Computed values

r2SCAN predicts that tetragonal SnAlTi2 (P4/mmm, No. 123) has an average Ti Bader charge of 0.81 e, an average Al Bader charge of -0.06 e and an average Sn Bader charge of -1.56 e.
r2SCAN gives trigonal Mo2AgK3O8 (P-3m1, No. 164) an average K Bader charge of 0.88 e, an average Ag Bader charge of 0.77 e, an average Mo Bader charge of 2.65 e and an average O Bader charge of -1.09 e.
r2SCAN gives trigonal SnVNbC (P-3m1, No. 164) an average Nb Bader charge of 1.26 e, an average V Bader charge of 1.22 e, an average Sn Bader charge of -0.63 e and an average C Bader charge of -1.86 e.
r2SCAN+rVV10 predicts that trigonal Tl12Cs2O7 (P-3, No. 147) has an average Cs Bader charge of 0.77 e, an average Tl Bader charge of 0.57 e and an average O Bader charge of -1.20 e.
r2SCAN+rVV10 predicts that antifluorite Rb2Se has an average Rb Bader charge of 0.76 e and an average Se Bader charge of -1.52 e.
r2SCAN+rVV10 predicts that triclinic C8H24Cu5N34 (P-1, No. 2) has an average Cu Bader charge of 1.10 e, an average C Bader charge of 0.29 e, an average N Bader charge of -0.32 e and an average H Bader charge of 0.12 e.
r2SCAN+rVV10 predicts that trigonal ordered Mg0.2Hg0.8S (P3m1, No. 156) has an average Mg Bader charge of 1.68 e, an average Hg Bader charge of 0.59 e and an average S Bader charge of -0.81 e.
r2SCAN+rVV10 predicts that monoclinic C32H20Co2N2O8 (C2/m, No. 12) has an average N Bader charge of -1.26 e, an average H Bader charge of 0.07 e, an average Co Bader charge of 1.18 e, an average C Bader charge of 0.26 e and an average O Bader charge of -1.19 e.
r2SCAN predicts that orthorhombic ZnPt4Rh5 (Pmmm, No. 47) has an average Rh Bader charge of 0.08 e, an average Pt Bader charge of -0.22 e and an average Zn Bader charge of 0.51 e.
r2SCAN gives tetragonal Al5RhLa (P4/mmm, No. 123) an average La Bader charge of 0.95 e, an average Rh Bader charge of -4.18 e and an average Al Bader charge of 0.65 e.
r2SCAN predicts that orthorhombic CuSc2Y (Cmcm, No. 63) has an average Y Bader charge of 1.20 e, an average Sc Bader charge of 0.84 e and an average Cu Bader charge of -2.87 e.
r2SCAN predicts that orthorhombic PdFe3Hf4 (Pmmm, No. 47) has an average Hf Bader charge of 1.33 e, an average Fe Bader charge of -1.24 e and an average Pd Bader charge of -1.60 e.
r2SCAN+rVV10 gives tetragonal IrLa5S4 (I4/m, No. 87) an average La Bader charge of 1.60 e, an average Ir Bader charge of -2.03 e and an average S Bader charge of -1.49 e.
r2SCAN+rVV10 gives monoclinic ZnSrRbCl5 (C2/c, No. 15) an average Rb Bader charge of 0.88 e, an average Sr Bader charge of 1.63 e, an average Zn Bader charge of 1.19 e and an average Cl Bader charge of -0.74 e.
r2SCAN gives triclinic WAgCa2O6 (P1, No. 1) an average Ag Bader charge of 0.99 e, an average Ca Bader charge of 1.62 e, an average W Bader charge of 3.10 e and an average O Bader charge of -1.22 e.
r2SCAN predicts that orthorhombic AlPtNd (Pnma, No. 62) has an average Nd Bader charge of 1.49 e, an average Pt Bader charge of -2.86 e and an average Al Bader charge of 1.37 e.